Q: What does RPBE//r²SCAN+rVV10 give for the reaction O(surface) + F2(g) → 2 F(surface) + 1/2 O2(g) on fluorinated ZnO(10-10) (wurtzite, rearranged, with F) following O → 2 F substitution at 1.5 sites/nm² (1.34 nm^2 surface supercell) (remark: not checked against measurements; a rebuilt layer, which a real surface needn't reach)?
A: The ΔE<sub>r</sub> averaged over coverage from 0 to this value is -4.03 eV.

Task: estimate the HSE06//r²SCAN+rVV10 result for the reaction F(g) → F(surface) on F/AlN(10-10) with 8.6 F atoms nm⁻² adsorbed on the originally clean surface (0.93 nm^2 surface supercell) (remark: not checked against measurements; a rebuilt layer, which a real surface needn't reach).
Answer: ΔE<sub>r</sub> averaged over coverage from 0 to this value -4.94 eV

Q: What does r²SCAN+rVV10 give for the reaction HF(g) → F(surface) + 1/2 H2(g) on clean p(2×2)-reconstructed Ge(100) surface with asymmetric (buckled) dimers after uptake of 4.7 F atoms/nm² (1.28 nm^2 surface supercell) (remark: this method missed its lab check on metals)?
A: The ΔE<sub>r</sub> averaged over coverage from 0 to this value is -0.96 eV.

Task: estimate the r²SCAN+rVV10 result for the reaction OH(surface) + 1/2 Br2(g) → Br(surface) + 1/2 O2(g) + 1/2 H2(g) on structurally rearranged OH-functionalized amorphous Al<sub>2</sub>O<sub>3</sub> surface following OH-to-Br ligand exchange at 1.8 nm⁻² (1.11 nm^2 surface supercell) (remark: not checked against measurements; a rebuilt layer, which a real surface needn't reach; one patch of a glass that a learned potential made).
Answer: ΔE<sub>r</sub> averaged over coverage from 0 to this value 1.73 eV

Task: estimate the rev-vdW-DF2//r²SCAN+rVV10 result for the reaction H(g) → H(surface) on initially bare Cu(111), after adsorbing 18.2 H per nm² (0.66 nm² cell) (remark: r2SCAN+rVV10 missed its lab check).
Answer: ΔE<sub>r</sub> averaged over coverage from 0 to this value -2.52 eV

Task: estimate the r²SCAN+rVV10 result for the reaction NH3(g) → N(surface) + 3/2 H2(g) on initially bare RuAl(110), after adsorbing 8.0 N per nm² (1.00 nm² cell) (remark: this method missed its lab check; r2SCAN+rVV10's magnetism here may be an artefact; this coverage is unstable against its neighbours, or a lower structure was missed).
Answer: ΔE<sub>r</sub> averaged over coverage from 0 to this value 0.50 eV

Q: What does HSE06//r²SCAN+rVV10 give for the reaction H(surface) + 1/2 I2(g) → I(surface) + 1/2 H2(g) on Si(111):H (one H per top Si atom) after 7.8 nm⁻² of the H is displaced by I (1.15 nm^2 surface supercell) (remark: r2SCAN+rVV10 missed its lab check on metals)?
A: The ΔE<sub>r</sub> averaged over coverage from 0 to this value is -0.45 eV.

Q: What does r²SCAN+rVV10 give for the reaction 1/2 H2(g) → H(surface) on initially bare Ir(111), after adsorbing 15.7 H per nm² (0.76 nm² cell) (remark: this method missed its lab check)?
A: The ΔE<sub>r</sub> averaged over coverage from 0 to this value is -0.45 eV and the mean reaction energy between 11.8 nm⁻² and this coverage is -0.27 eV.